Simulation summary

[rev-vdW-DF2] L12 Pt3In (Pm-3m), +2.25% uniaxial strain along [111]: electronic density of states near the Fermi level (within about 0.2 eV) = 0.787 states/eV per atom, average electron speed at the Fermi level = 3.834 10⁵ m/s, strain energy per atom = 5.604 meV per atom, uniaxial stress σ (positive in tension) = 4.909 GPa